Computed values

According to MACE-MPA-0 (machine-learned potential), CaIn2ZrO6 (R32) has a formation energy of -2.31 eV/atom.
At the PBE+U level, GdK₃O₈V₂ (P3̄m1, trigonal) shows a formation energy of -2.71 eV/atom.
At the PET-OMat-S+D3(BJ) (machine-learned potential) level, Cd₃HgSe₄ (Pm, monoclinic) shows a formation energy of -0.45 eV/atom.
At the DFT (PBE) level, Au₂KRb (Fm3̄m, cubic) shows a formation energy of -0.28 eV/atom.
According to DFT (PBE), Tm3Mn3C (P21/c) has a formation energy of 0.03 eV/atom.
At the PET-OMat-S (machine-learned potential) level, Ni₄PtSi₁₀ (Immm, orthorhombic) shows a formation energy of -0.36 eV/atom.
At the DFT (LDA) level, MoNbS₄ (Cm, monoclinic) (remark: doubtful: it includes the strain energy of another functional's geometry) shows a formation energy of -1.15 eV/atom.
According to PET-MAD-S 1.6 (machine-learned potential), ScInN2 (C2/m) has a formation energy of -1.06 eV/atom.
At the DFT (r2SCAN) level, GePd₄Si (Pmmn, orthorhombic) (remark: doubtful: it includes the strain energy of another functional's geometry) shows a formation energy of -0.43 eV/atom.
According to DFT (LDA), GaNO₄ (I4̄, tetragonal) has a formation energy of -0.93 eV/atom.
At the PET-OMAD-S (machine-learned potential) level, C₂NbTa (P6̄m2, hexagonal) shows a formation energy of -0.59 eV/atom.
At the MACE-MPA-0+D3(BJ) (machine-learned potential) level, Al₂GaInO₆ (R3, rhombohedral) shows a formation energy of -2.56 eV/atom.